Simulation summary

[r²SCAN] CuIn5S4Se4 (space group #111): lattice constant a = 5.714 Å, lattice constant c = 11.35 Å
[r²SCAN] Ag3NO3Se (space group #161), substitutional Sn on the Se site, 1 in 4: largest spin moment on one atom = 0.262 μB
[PET-OMAD-S (machine-learned potential)] Ag4AlGa3Se8 (space group P1): transverse speed of sound in a polycrystal = 1.740 km/s, elastic Debye temperature = 201.5 K
[TM] BaTi2Nb2O6 (barium titanium niobium oxide) (space group #123), neutral O interstitial, 33-atom cell: calculated gap between filled and empty levels = 0.000 eV
[PBEsol] LaPtPdIn intermetallic (space group #160), substitutional Cd on the In site, 1 in 8: substitution energy = 0.39 eV
[HSE06] CaCu2GeSe4 (space group #121), (100) surface, 9.1 Å film: mean distance to the nearest neighbour = 2.414 Å, distance between the film's outermost nuclei = 8.957 Å, shortest distance between two atoms = 2.327 Å
[EAM (force field)] Co3Ni3Cu10 intermetallic (space group #65): shear modulus (Hill average) = 63.72 GPa, Young's modulus (Hill average) = 164.1 GPa, highest zone-centre vibration of the computed cell = 295.9 cm⁻¹, energy of mixing from Ni3Cu5 and Co3Cu5 in the Fmmm structure = 0.295 meV/atom, Poisson's ratio (Hill average) = 0.288, longitudinal speed of sound in a polycrystal = 4.898 km/s
[r²SCAN+D3(BJ)] OsOCl2 (space group #71), 2D form, 1 layer: density of states within about 0.2 eV of the Fermi level = 0.215 states/eV per atom
[HSE06] Fe7Co intermetallic (space group #187), (11-20) surface, 6.1 Å film: net moment = 2.77 μB per atom
[LDA] CrPd2Au6 intermetallic (space group #12), (001) surface, 12.1 Å film (remark: not the ground state): density of states within about 0.2 eV of the Fermi level = 0.534 states/eV per atom, spin polarisation near the Fermi level = 39.73 %, largest spin moment on one atom = 3.577 μB
[r²SCAN+rVV10] Al7P2As3Sb2 (space group #160), substitutional Si on the P site (site 2 of 2), 1 in 8 (remark: doubtful: the moment doesn't fit the electron count, so bands are partly filled on this k-mesh): net spin moment of the cell = 0.556 μB, largest spin moment on one atom = 0.050 μB
[PBEsol] NaO (space group Immm), (010) surface, 4.8 Å film: ionization potential = 3.49 eV
[r²SCAN] orthorhombic CaTiO3 (space group Pnma), Y substituting for Ca, 1 in 8: lattice constant a = 5.467 Å, lattice constant b = 7.629 Å, lattice constant c = 5.355 Å, mean distance from the doped site to its 8 nearest neighbours = 2.429 Å, change in volume per atom = 0.240 %
[HSE06] monoclinic Ba2CuSi2O7, neutral Ar interstitial, 24-atom cell, from the pure elements (remark: doubtful: it includes the strain energy of another functional's geometry): defect formation energy = 2.30 eV
[WC] TiNb2C2 (titanium niobium carbide) (space group #15), (110) surface, 17.8 Å film: density of states within about 0.2 eV of the Fermi level = 0.566 states/eV per atom
[r²SCAN] AlB2-type BaGa2 (space group P6/mmm), (11-20) surface, 13.1 Å film: mean distance to the nearest neighbour = 2.843 Å, distance between the film's outermost nuclei = 11.39 Å, shortest distance between two atoms = 2.434 Å